formula	space group	method	electronic permittivity by r2SCAN	experiment
orthorhombic K₂ZrP₂	Ibam, no. 72	r²SCAN	5.68	-
Li2CN2	I4/mmm	r²SCAN	2.64	-
tetragonal ThNCl	P4/nmm, no. 129	r²SCAN	5.45	-
orthorhombic LaTeCl	Pnma, no. 62	r²SCAN	7.40	-
alpha-UO₃	P3̄m1, no. 164	r²SCAN	8.96	-
orthorhombic YSeI	Pmmn, no. 59	r²SCAN	5.06	-
tetragonal CsNa₂BP₂	I4/mmm, no. 139	r²SCAN	4.47	-
NaSnCl3	Pna21	r²SCAN	3.63	-
cubic NaCaIrH₆	F4̄3m, no. 216	r²SCAN	3.66	-
InTeI	P3m1	r²SCAN	6.15	-
monoclinic MoO₃	Cc, no. 9	r²SCAN	5.26	MoO3 (Pnma): electronic permittivity 5 (300 K, average over directions)